Calculated properties

We ran HSE06 (partly with r2SCAN force constants) + T-matrix and Boltzmann transport on an As dopant on a Zn site in rhombohedral ZnInGaO4 (R3m) (ordered model, charge +1, no free-carrier scattering, 1e20 defects/cm³) (remark: the same calculation in r2SCAN missed its lab check on dopants that give free carriers; the defect's scattering is probably a little low; the real, disordered material conducts heat much less well) and found that its mean inverse phonon lifetime at 0.5 THz from defect-induced force-constant changes alone is 0.13 ns⁻¹, its mean inverse phonon lifetime at 1 THz from defect-induced force-constant changes alone is 2.9 ns⁻¹, its mean inverse phonon lifetime at 1.5 THz from defect-induced force-constant changes alone is 35 ns⁻¹, its mean inverse phonon lifetime at 2 THz from defect-induced force-constant changes alone is 200 ns⁻¹, its mean inverse phonon lifetime at 3 THz from defect-induced force-constant changes alone is 72 ns⁻¹ and its mean inverse phonon lifetime at 4 THz from defect-induced force-constant changes alone is 77 ns⁻¹.